First-principles data

| formula | system | theory | remark | atomic p spin population ρp (PAW sphere) [electrons] |
|---|---|---|---|---|
| monoclinic hafnium(IV) oxide | Y_Hf-N_O, charge -1, spin 1/2, on the O site with 4 Hf at a mean 2.20 Å, about C1 symmetry, nucleus: N with 3 Hf at 2.15 to 2.22 Å and 1 Y at 2.45 Å, part of the defect and with the most spin | hybrid DFT (HSE06) | this charge is never the stable one | 0.514 |